{"formula": "CsRbTlInTe2", "sg": "Pm", "xc": "PET-OMat-S (machine-learned potential)", "transverse speed of sound in a polycrystal [km/s]": 0.840, "elastic Debye temperature [K]": 78.43}
{"formula": "CsK3Au2Bi2", "sg": "Pm", "xc": "DFT-PBEsol", "transverse speed of sound in a polycrystal [km/s]": 1.036, "elastic Debye temperature [K]": 104.1}